crystal, system, functional, remark, result
Si-N bond-breaking reaction in wet etching of silicon nitride (modeled as a Si(NHSiH3)2(NH2)-NHSiH3 cluster) by aqueous OH⁻ with N(CH3)4⁺, associative route in 1 M pre-associated etchant with 3 extra explicit solvent waters, PBE0-D3(BJ)/SMD//B3LYP-D4, this method missed its lab check; the change with temperature is unreliable; ωB97M-V's Si-N barriers are far below those from measured etch rates, common logarithm of the transition-state theory (TST) rate per bond per second with 1 molar pre-associated etchant at 80 °C 4.1
the aqueous cleavage of the W-O bond of WO2(OH)-OWO2OH (a cluster model of WO3) by H3PO4, "4 further explicit waters, etchant at 1 mol/L, a path on which the metal first binds the new group", PBE0-D3(BJ)/SMD//B3LYP-D4, "this method missed its lab check; the change with temperature is unreliable; B3LYP-D4 and ωB97M-V disagree, so the saddle may be misplaced; the metal has fewer neighbors than in many solids, so may react far more easily than its film; the metal may hold too few waters; ωB97M-V's barriers on metals are below measured ones; forms with a further bridge, which can be much lower, were left out", log10 of the per-bond transition state theory rate in s⁻¹ at 80 °C in 1 M etchant 6.3; log10 of the per-bond transition state theory rate in s⁻¹ at 160 °C in 1 M etchant 7.4
HF2⁻-induced rupture of the Ge–Ge bond in the model germanium cluster Ge(GeH3)3-GeH3 in water with NH4⁺ present, "explicit solvation by 3 extra waters, 1 molar etchant in preassociated form, direct channel, not via an adduct", LC-ωPBE-D3(BJ)/SMD//B3LYP-D4, this method missed its lab check; the change with temperature is unreliable; ωB97M-V's barriers for Ge and SiGe are far above those from measured etch rates, common logarithm of the transition-state theory (TST) rate per bond per second with 1 molar pre-associated etchant at 80 °C -15.8
the aqueous cleavage of the In-N bond of InCl2(H2O)-NHIn(OH)2(H2O) (a cluster model of InN) by HF2⁻, "3 further explicit waters, etchant at 1 mol/L, a path on which the metal first binds the new group", ωB97M-V/C-PCM//B3LYP-D4, "this method missed its lab check; the change with temperature is unreliable; the metal has fewer neighbors than in many solids, so may react far more easily than its film; the metal may hold too few waters; ωB97M-V's barriers on metals are below measured ones; forms with a further bridge, which can be much lower, were left out", log10 of the per-bond transition state theory rate in s⁻¹ at 80 °C in 1 M etchant 2.0
"Ge–Ge bond breaking in Ge(GeH3)3–GeH3 by F⁻ accompanied by NH4⁺ in aqueous medium, a molecular model of germanium", "explicit solvation by 3 extra waters, 1 molar etchant in preassociated form, direct channel, not via an adduct", PBE0-D3(BJ)/SMD//B3LYP-D4, this method missed its lab check; the change with temperature is unreliable; ωB97M-V's barriers for Ge and SiGe are far above those from measured etch rates, common logarithm of the transition-state theory (TST) rate per bond per second with 1 molar pre-associated etchant at 80 °C -13.8
"HF2⁻ cleavage of Si-C in Si(OH)3-CH2F(aq), a cluster model of a low-κ film as made or after plasma", "associative attack at 1 molar etchant, with 3 more water molecules included explicitly", LC-ωPBE-D3(BJ)/SMD//B3LYP-D4, "this method missed its lab check; the change with temperature is unreliable; B3LYP-D4 and ωB97M-V disagree, so the saddle may be misplaced", log10 of the per-bond transition state theory rate in s⁻¹ at 80 °C in 1 M etchant -9.7
water-induced Si–Si bond scission in the SiH(SiH3)2-SiH3 cluster model of silicon in aqueous solution, "extra explicit H2O: 4, medium: pure water, mechanism: direct with no adduct", PBE0-D3(BJ)/SMD//B3LYP-D4, this method missed its lab check; the change with temperature is unreliable, log10 of the Eyring rate constant per bond (s⁻¹) in pure water at 80 °C -9.7; log10 of the Eyring rate constant per bond (s⁻¹) in pure water at 160 °C -7.2
aqueous cleavage of the Sn-O bond of Sn(CH3)2(OH)-OSn(OH)2CH3 (a cluster model of a tin-oxo resist) by acid hydrolysis with H3O⁺, "extra explicit H2O: 3, etchant: 1 mol/L, reaction type: hydrolysis", r2SCAN-D4/SMD//B3LYP-D4, "this method missed its lab check; the change with temperature is unreliable; rough, as its top isn't a saddle; the metal has fewer neighbors than in many solids, so may react far more easily than its film; the metal may hold too few waters; ωB97M-V's barriers on metals are below measured ones; forms with a further bridge, which can be much lower, were left out", log10 of the per-bond transition state theory rate in s⁻¹ at 80 °C in 1 M etchant 7.8; log10 of the per-bond transition state theory rate in s⁻¹ at 160 °C in 1 M etchant 8.9
"aqueous cleavage of the Zn-O bond of Zn(OH)(H2O)2-OIn(OH)2(H2O) (a cluster model of an oxide of In, Ga, Zn or Sn, such as IGZO or ITO) by water", "hydrolysis in pure water, 3 additional explicit water molecules", ωB97M-V/C-PCM//B3LYP-D4, "this method missed its lab check; the change with temperature is unreliable; the metal has fewer neighbors than in many solids, so may react far more easily than its film; the metal may hold too few waters; ωB97M-V's barriers on metals are below measured ones; forms with a further bridge, which can be much lower, were left out", log10 of the Eyring rate constant per bond (s⁻¹) in pure water at 80 °C 6.8; log10 of the Eyring rate constant per bond (s⁻¹) in pure water at 160 °C 7.8
oxidative attack of the aqueous HO2⁻ ion on the Ge–Si bond of Ge(OSiH3)3-SiH3 (a model cluster for SiGe covered by its native oxide), "3 extra explicit H2O, [etchant] = 1 M, multistep oxidation pathway", LC-ωPBE-D3(BJ)/SMD//B3LYP-D4, "this method missed its lab check; the change with temperature is unreliable; another path, with a much lower barrier, may be taken instead; ωB97M-V's barriers for Ge and SiGe are far above those from measured etch rates", log10 of the per-bond transition state theory rate in s⁻¹ at 80 °C in 1 M etchant 0.6
aqueous-phase H2O2 oxidation of the SiH2(SiH3)-SiH3 cluster model of Si at its Si-Si bond, "1 extra explicit H2O, 1 M etchant, multistep oxidation", PBE0-D3(BJ)/SMD//B3LYP-D4, this method missed its lab check; the change with temperature is unreliable, log10 of the per-bond transition state theory rate in s⁻¹ at 80 °C in 1 M etchant -9.1
cleavage of the Hf–O bond by HF in water for the HfF3-OHf(OH)3 cluster model of HfO2, "3 additional explicit water molecules, 1 M etchant, pathway in which the metal first binds the incoming group", ωB97M-V/C-PCM//B3LYP-D4, "this method missed its lab check; the change with temperature is unreliable; the metal has fewer neighbors than in many solids, so may react far more easily than its film; the metal may hold too few waters; ωB97M-V's barriers on metals are below measured ones; forms with a further bridge, which can be much lower, were left out", log10 of the per-bond transition state theory rate in s⁻¹ at 80 °C in 1 M etchant 2.0
"aqueous reaction Zn(OH)(H2O)2-OGa(OH)2(H2O) + HF (Zn-O scission, cluster model of In, Ga, Zn or Sn oxide, e.g. IGZO, ITO)", "3 additional explicit water molecules, 1 M etchant, pathway in which the metal first binds the incoming group", PBE0-D3(BJ)/SMD//B3LYP-D4, "this method missed its lab check; the change with temperature is unreliable; the metal has fewer neighbors than in many solids, so may react far more easily than its film; the metal may hold too few waters; ωB97M-V's barriers on metals are below measured ones; forms with a further bridge, which can be much lower, were left out", log10 of the per-bond transition state theory rate in s⁻¹ at 80 °C in 1 M etchant 8.0
aqueous-phase oxidation of SiH2(GeH3)-GeH3 (a model cluster for SiGe) with HOCl at the Si-Ge bond, "concerted oxidation with 3 additional explicit waters, etchant concentration 1 mol L⁻¹", r2SCAN-D4/SMD//B3LYP-D4, "this method missed its lab check; the change with temperature is unreliable; only the oxidant's O transfer was searched, and its Cl transfer may be much faster; ωB97M-V's barriers for Ge and SiGe are far above those from measured etch rates", log10 of the per-bond transition state theory rate in s⁻¹ at 80 °C in 1 M etchant 1.4
"aqueous cleavage of the Sn-O bond of Sn(OH)3-OIn(OH)2(H2O) (a cluster model of an oxide of In, Ga, Zn or Sn, such as IGZO or ITO) by water", "hydrolysis in pure water, 3 additional explicit water molecules", r2SCAN-D4/SMD//B3LYP-D4, "this method missed its lab check; the change with temperature is unreliable; the metal has fewer neighbors than in many solids, so may react far more easily than its film; the metal may hold too few waters; ωB97M-V's barriers on metals are below measured ones; forms with a further bridge, which can be much lower, were left out", log10 of the Eyring rate constant per bond (s⁻¹) in pure water at 80 °C 6.3; log10 of the Eyring rate constant per bond (s⁻¹) in pure water at 160 °C 7.8
"SiF3-NHSiF3 + H3O⁺ acid hydrolysis reaction in water (Si–N cleavage, silicon nitride cluster model)", "associative attack at 1 molar etchant, with 3 more water molecules included explicitly", LC-ωPBE-D3(BJ)/SMD//B3LYP-D4, "this method missed its lab check; the change with temperature is unreliable; probably too high, as the hydronium must stay beside the bond; ωB97M-V's Si-N barriers are far below those from measured etch rates", log10 of the per-bond transition state theory rate in s⁻¹ at 80 °C in 1 M etchant 4.3; log10 of the per-bond transition state theory rate in s⁻¹ at 160 °C in 1 M etchant 3.9
aqueous-phase silicon–oxygen bond scission by H3PO4 with H3O⁺ participation in silicon oxynitride modeled as the Si(NH2)3-OSiH3 cluster, associative route in 1 M pre-associated etchant with 3 extra explicit solvent waters, LC-ωPBE-D3(BJ)/SMD//B3LYP-D4, "this method missed its lab check; the change with temperature is unreliable; probably overstates the barrier, as another protonated group would leave first", common logarithm of the transition-state theory (TST) rate per bond per second with 1 molar pre-associated etchant at 80 °C 1.5; common logarithm of the transition-state theory (TST) rate per bond per second with 1 molar pre-associated etchant at 160 °C 3.6
aqueous-phase hydrolysis of the In-N linkage by water in the In(NH2)2(NH3)-NHIn(NH2)2(NH3) cluster representing InN, "hydrolysis in pure water, 3 additional explicit water molecules", ωB97M-V/C-PCM//B3LYP-D4, "this method missed its lab check; the change with temperature is unreliable; the metal has fewer neighbors than in many solids, so may react far more easily than its film; the metal may hold too few waters; ωB97M-V's barriers on metals are below measured ones; forms with a further bridge, which can be much lower, were left out", log10 of the Eyring rate constant per bond (s⁻¹) in pure water at 80 °C 6.8; log10 of the Eyring rate constant per bond (s⁻¹) in pure water at 160 °C 7.9
aqueous-phase oxidation of InCl2(H2O)-PH2 (a model cluster for InP) with Br2 at the In-P bond, "3 extra explicit H2O, [etchant] = 1 M, multistep oxidation pathway", ωB97M-V/C-PCM//B3LYP-D4, "this method missed its lab check; the change with temperature is unreliable; rough, as its top isn't a saddle; the metal has fewer neighbors than in many solids, so may react far more easily than its film; the metal may hold too few waters; ωB97M-V's barriers on metals are below measured ones", log10 of the per-bond transition state theory rate in s⁻¹ at 80 °C in 1 M etchant 10.1
cleavage of the Ga–As bond by HF in water for the Ga(OH)2(H2O)-AsH2 cluster model of GaAs, "1 further explicit water, 1 mol/L etchant, metal-first pathway (the new group binds the metal first)", ωB97M-V/C-PCM//B3LYP-D4, "this method missed its lab check; the change with temperature is unreliable; the metal has fewer neighbors than in many solids, so may react far more easily than its film; the metal may hold too few waters; ωB97M-V's barriers on metals are below measured ones", log10 of the per-bond transition state theory rate in s⁻¹ at 80 °C in 1 M etchant -0.4
cleavage of the In–N bond by HF in water for the In(OH)F(H2O)-NHIn(OH)2(H2O) cluster model of InN, "3 additional explicit water molecules, 1 M etchant, pathway in which the metal first binds the incoming group", r2SCAN-D4/SMD//B3LYP-D4, "this method missed its lab check; the change with temperature is unreliable; the metal has fewer neighbors than in many solids, so may react far more easily than its film; the metal may hold too few waters; ωB97M-V's barriers on metals are below measured ones; forms with a further bridge, which can be much lower, were left out", log10 of the per-bond transition state theory rate in s⁻¹ at 80 °C in 1 M etchant 3.5
"oxidative attack of aqueous H2O2, accompanied by the F⁻ ion, on the Ge–Si bond of the SiGe model cluster Ge(SiH3)2(OH)-SiH3", "3 additional explicit water molecules, 1 M preassociated etchant, stepwise oxidation", ωB97M-V/C-PCM//B3LYP-D4, this method missed its lab check; the change with temperature is unreliable; ωB97M-V's barriers for Ge and SiGe are far above those from measured etch rates, common logarithm of the transition-state theory (TST) rate per bond per second with 1 molar pre-associated etchant at 80 °C 2.8
"breaking of the Ga-O bond in a cluster model of Ga2O3, GaCl2(H2O)-OGa(OH)2(H2O), on reaction with HF2⁻ in the aqueous phase", "3 additional explicit water molecules, 1 M etchant, pathway in which the metal first binds the incoming group", r2SCAN-D4/SMD//B3LYP-D4, "this method missed its lab check; the change with temperature is unreliable; another path, with a much lower barrier, may be taken instead; the metal has fewer neighbors than in many solids, so may react far more easily than its film; the metal may hold too few waters; ωB97M-V's barriers on metals are below measured ones; forms with a further bridge, which can be much lower, were left out", log10 of the per-bond transition state theory rate in s⁻¹ at 80 °C in 1 M etchant 8.6
the aqueous cleavage of the Si-Si bond of SiF3-SiH(SiH3)2 (a cluster model of silicon) by F⁻, "3 further explicit waters, etchant at 1 mol/L, associative path", r2SCAN-D4/SMD//B3LYP-D4, this method missed its lab check; the change with temperature is unreliable, log10 of the per-bond transition state theory rate in s⁻¹ at 80 °C in 1 M etchant 5.4
the aqueous cleavage of the Si-O bond of Si(CH3)2(OH)-OSiH3 (a cluster model of a low-k organosilicate) by HF2⁻ with NH4⁺, "3 further explicit waters, etchant at 1 mol/L, its parts already together, associative path", ωB97M-V/C-PCM//B3LYP-D4, this method missed its lab check; the change with temperature is unreliable, common logarithm of the transition-state theory (TST) rate per bond per second with 1 molar pre-associated etchant at 80 °C 0.0
the aqueous cleavage of the Si-Cl bond of Si(SiH3)3-Cl (a cluster model of silicon after a halogen's etch) by water, "2 further explicit waters, in pure water, associative path", ωB97M-V/C-PCM//B3LYP-D4, this method missed its lab check; the change with temperature is unreliable, log10 of the Eyring rate constant per bond (s⁻¹) in pure water at 80 °C 6.6; log10 of the Eyring rate constant per bond (s⁻¹) in pure water at 160 °C 6.1
splitting of Ge(OH)3-OSiH3 (model cluster for the oxide of SiGe) at its Ge–O bond with OH⁻ as the etchant in aqueous medium, "associative attack at 1 molar etchant, with 4 more water molecules included explicitly", r2SCAN-D4/SMD//B3LYP-D4, this method missed its lab check; the change with temperature is unreliable, log10 of the per-bond transition state theory rate in s⁻¹ at 80 °C in 1 M etchant 9.2
aqueous oxidation of the Si-P bond of SiH2(OH)-PH2 (a cluster model of phosphorus-doped silicon) by ClO⁻, "3 extra explicit H2O, [etchant] = 1 M, multistep oxidation pathway", DLPNO-CCSD(T)/CBS//B3LYP-D4 plus ωB97M-V/SMD solvation, "this method missed its lab check; the change with temperature is unreliable; only the oxidant's O transfer was searched, and its Cl transfer may be much faster", log10 of the per-bond transition state theory rate in s⁻¹ at 80 °C in 1 M etchant 5.0
"oxidation of the Si-H bond of Si(OSiH3)2(SiH3)-H by H2O2 in aqueous HCl-containing solution, Si(OSiH3)2(SiH3)-H modelling native SiOx on Si", "3 more explicit waters, c(etchant) = 1 mol/L, etchant preassembled, oxidation in one step", LC-ωPBE-D3(BJ)/SMD//B3LYP-D4, this method missed its lab check; the change with temperature is unreliable, common logarithm of the transition-state theory (TST) rate per bond per second with 1 molar pre-associated etchant at 80 °C -10.2
"GeH(GeH3)(OH)-GeH3 + HF + H3O⁺ in water, Ge-Ge bond cleavage (cluster model of germanium)", associative route in 1 M pre-associated etchant with 3 extra explicit solvent waters, PBE0-D3(BJ)/SMD//B3LYP-D4, this method missed its lab check; the change with temperature is unreliable; ωB97M-V's barriers for Ge and SiGe are far above those from measured etch rates, common logarithm of the transition-state theory (TST) rate per bond per second with 1 molar pre-associated etchant at 80 °C -9.9
aqueous cleavage of the Si-Si bond of Si(OH)3-SiH2PH2 (a cluster model of phosphorus-doped silicon) by HF, "associative attack at 1 molar etchant, with 3 more water molecules included explicitly", PBE0-D3(BJ)/SMD//B3LYP-D4, this method missed its lab check; the change with temperature is unreliable, log10 of the per-bond transition state theory rate in s⁻¹ at 80 °C in 1 M etchant 0.5
"aqueous reaction Zn(OH)(H2O)2-OZn(OH)(H2O)2 + H3PO4 (Zn-O scission, cluster model of In, Ga, Zn or Sn oxide, e.g. IGZO, ITO)", "3 additional explicit water molecules, 1 M etchant, pathway in which the metal first binds the incoming group", ωB97M-V/SMD//B3LYP-D4, "this method missed its lab check; the metal has fewer neighbors than in many solids, so may react far more easily than its film; the metal may hold too few waters; ωB97M-V's barriers on metals are below measured ones; forms with a further bridge, which can be much lower, were left out", log10 of the per-bond transition state theory rate in s⁻¹ at 25 °C in 1 M etchant 7.7